DFT results

At the PBEsol level, Ca2MgNi2 [Immm] shows a lowest optical phonon frequency at Γ (imaginary shown as negative) of 131.5 1/cm.
According to PBEsol, Li₂YGaTe₄ [I4̄] has a lowest optical phonon frequency at Γ (imaginary shown as negative) of 34.63 1/cm, a mean high-frequency relative permittivity of 6.484, a static refractive index n(0) averaged over directions of 2.546 and a Δn (ne − no) of 0.079.